Calculations on Re substituting for Mn in Mn4Ir7Ge6 (Im-3m) (1 in 8) with GGA-PBEsol (remark: not the ground state) yield a substitution energy of 1.22 eV.
Calculations on zirconium-site titanium (Ti_Zr) in CuZrHf4 (P4/mmm, No. 123) (1-in-4 replacement) with SOGGA (remark: doubtful: it includes the strain energy of another functional's geometry) yield a substitution energy of 0.24 eV.
Calculations on antimony-site tin (Sn_Sb) in Nb3Sb2Te5 (I-43m, No. 217) (1-in-8 replacement) with r²SCAN yield a substitution energy of 0.76 eV.
Calculations on tin-site lead (Pb_Sn) (site 1 of 3) in Sn4Pd3IrCa2 (P-4m2, No. 115) (1-in-16 replacement) with PET-OMat-S (machine-learned potential) yield a substitution energy of 0.64 eV.
Calculations on silicon-site arsenic (As_Si) (6-fold site) in Nb10Si7 (P-31m, No. 162) (1-in-14 replacement) with PET-MAD-S 1.6 (machine-learned potential) yield a substitution energy of -0.23 eV.
Calculations on strontium-site yttrium (Y_Sr) in tetragonal strontium titanium oxide (1-in-8 replacement) with LDA (remark: doubtful: it includes the strain energy of another functional's geometry) yield a substitution energy of -0.62 eV.
With r2SCAN-L, we obtain for aluminum-site lithium (Li_Al) (next to 6 Al and 8 Ru) in Al3Ru2 (I4/mmm, No. 139) (1-in-15 replacement) (remark: doubtful: it includes the strain energy of another functional's geometry) a substitution energy of 2.00 eV.
Calculations on silicon-site gallium (Ga_Si) in Al3FeY3Si2 (P-62m, No. 189) (1-in-6 replacement) with MACE-MPA-0 (machine-learned potential) yield a substitution energy of 0.53 eV.
Calculations on strontium-site zirconium (Zr_Sr) (4-fold site) in Mg2Sr3 (P4/mbm, No. 127) (1-in-18 replacement) with r²SCAN (remark: doubtful) yield a substitution energy of 2.18 eV.
Calculations on Bi substituting for Ge in SrCu2GeSe4 (Ama2) (1 in 4) with GGA-PBEsol yield a substitution energy of 1.00 eV.
Calculations on cobalt-site aluminum (Al_Co) in CsCl-type cobalt monosilicide (Pm-3m, No. 221) (1-in-16 replacement) with r2SCAN+rVV10 yield a substitution energy of 3.61 eV.
With HSE06+D3(BJ), we obtain for sulfur-site nitrogen (N_S) (next to 1 Mo and 2 Nb) in ReMo2NbS8 (Pmm2, No. 25) (1-in-16 replacement) a substitution energy of 1.96 eV.
With vdW-DF, we obtain for cadmium-site indium (In_Cd) in Bi2CdCa2 (Cmc21, No. 36) (1-in-6 replacement) (remark: doubtful: it includes the strain energy of another functional's geometry) a substitution energy of 0.61 eV.
With GGA-PBEsol, we obtain for Si substituting for N (site 3 of 3) in alpha-P3N5 (C2/c) (1 in 30) (remark: doubtful: two programs disagree under PBEsol) a substitution energy of 5.06 eV.
Calculations on vanadium-site nickel (Ni_V) in spinel VMg2O4 (1-in-4 replacement) with LDA (remark: doubtful: it includes the strain energy of another functional's geometry) yield a substitution energy of 4.98 eV.
Calculations on Ag substituting for Mg in MgNiIn5 (P4/mmm) (1 in 4) with WC yield a substitution energy of 0.56 eV.
Calculations on tellurium-site antimony (Sb_Te) (site 1 of 4) in WSTe (P1, No. 1) (1-in-8 replacement) with r²SCAN (remark: doubtful: it includes the strain energy of another functional's geometry) yield a substitution energy of 1.10 eV.
With PET-OMAD-S (machine-learned potential), we obtain for zirconium-site bismuth (Bi_Zr) (site 1 of 2) in TaZr4Hf3N8 (R-3m, No. 166) (1-in-8 replacement) a substitution energy of 6.64 eV.
With GGA-PBEsol, we obtain for O substituting for F in elpasolite-type K2LiFeF6 (Fm-3m) (1 in 24) a substitution energy of 2.18 eV.
Calculations on zirconium-site bismuth (Bi_Zr) in Zr3MgN (Pm-3m, No. 221) (1-in-24 replacement) with LDA (remark: doubtful: it includes the strain energy of another functional's geometry) yield a substitution energy of 2.99 eV.
Calculations on Mo substituting for Ni in Ni2In3 (P-3m1) (1 in 12) with HSE (remark: doubtful) yield a substitution energy of 2.55 eV.
With r²SCAN, we obtain for manganese-site palladium (Pd_Mn) in AlB2-type manganese diboride (1-in-8 replacement) (remark: not the ground state) a substitution energy of 2.27 eV.
With HSE, we obtain for aluminum-site cobalt (Co_Al) (site 1 of 2) in D022 titanium trialuminide (I4/mmm, No. 139) (1-in-27 replacement) a substitution energy of 0.72 eV.
Calculations on tungsten-site tantalum (Ta_W) in W3NbCN3 (P-6m2, No. 187) (1-in-9 replacement) with LDA (remark: doubtful: it includes the strain energy of another functional's geometry) yield a substitution energy of -1.73 eV.